Computed values

1. CsSnBi (Pnma), (210) surface: DFT-r2SCAN surface energy 0.1 J/m²
2. HfNb4Mo (Pmma), (100) surface: DFT-r2SCAN surface energy 2.2 J/m²
3. ZnSb2(101) slab (P43212): r²SCAN+rVV10 surface energy 0.6 J/m²
4. GdIr3O6(10-1) slab (C2/m): DFT-r2SCAN surface energy 1.4 J/m²
5. LuBO3 (C2/c), (010) surface: DFT-r2SCAN surface energy 0.8 J/m²
6. Ca4Nd2Pb2CO(110) slab (P4/mmm): DFT-r2SCAN surface energy 0.9 J/m²
7. ordered Hf1.5Zr0.5NbAl(10-1) slab (Pm): DFT-r2SCAN surface energy 2.1 J/m²
8. ZnAl2Te4 (P-42c), (101) surface: DFT-r2SCAN surface energy 0.4 J/m²
9. Cu2CdSiTeS3(001) slab (Cm): DFT-r2SCAN (remark: may be polar) surface energy 0.8 J/m²
10. spinel MnCr2S4 (Fd-3m), (111) surface: DFT-r2SCAN surface energy 1.0 J/m²
11. Ti6Sn7O26(201) slab (P21/c): DFT-r2SCAN surface energy 1.4 J/m²
12. CdGa2SiN4(12-32) slab (R-3): DFT-r2SCAN (remark: may be polar) surface energy 1.1 J/m²
13. ordered RaZr0.5Ti0.5O3(210) slab (Fm-3m): DFT-r2SCAN surface energy 1.0 J/m²
14. LaZnO (R-3m), (10-11) surface: DFT-r2SCAN surface energy 0.8 J/m²
15. W2IrN (P-6m2), (20-21) surface: DFT-r2SCAN surface energy 3.2 J/m²
16. HfTa2Sb(112) slab (P42/mmc): r²SCAN+rVV10 surface energy 1.8 J/m²
17. phosphorus trifluoride(011) slab (Pnma): r²SCAN+rVV10 surface energy 0.1 J/m²
18. Mo5Ru3Al2(111) slab (P4/mmm): DFT-r2SCAN surface energy 2.8 J/m²
19. ordered Cs2Te1.5S1.5(100) slab (P1): r²SCAN+rVV10 surface energy 0.3 J/m²
20. calcium metaniobate(10-12) slab (P-3): DFT-r2SCAN surface energy 0.8 J/m²
21. CrNbO4 (C2/m), (110) surface: r²SCAN+U surface energy 1.0 J/m²
22. BaAu2Ge2 (I4/mmm), (104) surface: DFT-r2SCAN surface energy 0.6 J/m²
23. Sr2AlRhO6 (Cm), (201) surface: DFT-r2SCAN surface energy 1.2 J/m²
24. Zn4BeS5 (I-4m2), (116) surface: DFT-r2SCAN surface energy 0.7 J/m²
25. TiTa2O6(110) slab (P42/mnm): DFT-r2SCAN surface energy 0.8 J/m²
26. CdBe5Se6(010) slab (Cm): DFT-r2SCAN surface energy 0.5 J/m²
27. marcasite iron ditelluride(101) slab, no spin: DFT-r2SCAN surface energy 0.7 J/m²
28. Zr2CoGa8 (P4/mmm), (101) surface, no spin: DFT-r2SCAN surface energy 1.2 J/m²
29. half-Heusler MgAgAs(311) slab: DFT-r2SCAN (remark: perhaps lowered by a distortion) surface energy 0.5 J/m²
30. ScV4C4H(110) slab (I4/m): DFT-r2SCAN surface energy 2.0 J/m²
31. RbInSb4 (C2), (201) surface: r²SCAN+rVV10 surface energy 0.4 J/m²
32. platinum ditelluride(0001) slab (R-3m): r²SCAN+rVV10 surface energy 0.2 J/m²